Calculated properties

We ran DFT (r2SCAN) on FePd2Be3 in P4/mmm and found that its ΔE_f is -0.4 eV/atom.

When Ti4FeCoPd3Sn4 in P42mc is calculated with DFT (r2SCAN) (remark: the magnetic order is undecided), the highest magnetic moment on any atom is 2.24 Bohr magnetons, the μ_0M is 0.12 T, the absolute spin polarisation at the Fermi level is 46 % and the energy of the lowest non-ferromagnetic order relative to the ferromagnetic state is 0.0 meV per magnetic atom.

When silver gallium sulfide in P2/m is calculated with hybrid DFT (HSE06), the computed bandgap is 1.9 eV. Measurements on AgGaS2 (I-42d) find a band gap of 2.62 eV (298 K).

When ZrNb2N4 in Pbcn (non-spin-polarized) is calculated with DFT (r2SCAN), the computed bandgap is 0.0 eV.

When molybdenum tribromide in P63/mcm is calculated with r2SCAN+U+rVV10, the modulus of rigidity (G) is 6 GPa and the Young's modulus of elasticity is 16 GPa.

We ran r2SCAN+U on CsFeO2 in P42/mnm and found that its computed bandgap is 2.8 eV.

We ran DFT (r2SCAN) on Si3B4 in P-1 and found that its density is 2.43 g/cm3, its energy above the convex hull of competing phases is 79 meV atom⁻¹, its cohesive energy per atom is 5.49 eV/atom and its DOS at E_F is 0.03 per eV per atom.

When LiCuTe(10-12) surface in P63mc is calculated with r2SCAN+rVV10, the surface energy γ is 0.6 J m⁻².

When Co4Mn4Si7PN16 in P-4 is calculated with DFT (r2SCAN), the computed bandgap is 0.0 eV.

We ran DFT (r2SCAN) on Fe5BeB2 in I4/mcm and found that its bulk modulus B is 203 GPa.

When holmium oxychloride in Pmmn is calculated with hybrid DFT (HSE06) (remark: 4f levels left out), the computed bandgap is 6.5 eV.

We ran DFT (r2SCAN) on CoTiN2 in P3m1 and found that its modulus of rigidity (G) is 88 GPa and its Young's modulus of elasticity is 231 GPa.